* AlV2C (P6_3/mmc, hexagonal), MAX phase, (0001)[2-1-10] shear, other stresses relaxed: DFT (r2SCAN) min. V-Al distance at max. stress (neighbors defined at zero strain) 2.63 angstrom, maximum V–Al bond length at peak stress (bonds as defined in the unstrained crystal) 3.03 angstrom, min. V-C distance at max. stress (neighbors defined at zero strain) 1.97 angstrom, maximum V–C bond length at peak stress (bonds as defined in the unstrained crystal) 2.05 angstrom, minimum Al–Al distance at maximum stress among atoms that are neighbors in the unstrained crystal 2.87 angstrom, length of the longest original Al–Al bond at the stress maximum 2.88 angstrom